{"formula": "LiCa2SbO", "sg": "P4/mmm", "xc": "DFT (LDA)", "theoretical minimum vertical band gap [eV]": 0.271}
{"formula": "Al3 As1 B1 P3", "sg": "Pmm2", "case": "(001) in-plane biaxial strain of -1.5%", "xc": "optB86b-vdW", "theoretical minimum vertical band gap [eV]": 0.763}
{"formula": "Al3 Ga1 O4", "sg": "P1", "case": "under uniaxial strain of -2.4% in the [001] direction", "xc": "r2SCAN+D3(BJ)", "theoretical minimum vertical band gap [eV]": 3.093}
{"formula": "Cl3 P1 Sr3", "sg": "Pm-3m", "xc": "DFT-HSE06", "theoretical minimum vertical band gap [eV]": 2.472}